Computed values

[PBEsol] rubidium copper manganese telluride (RbCuMnTe₂) (Imm2), neutral Mn vacancy defect, 30-atom cell, from the pure elements (remark: doubtful: it relaxed to a cell whose proportions differ from the given one's by over 8%): defect formation energy = 0.7 eV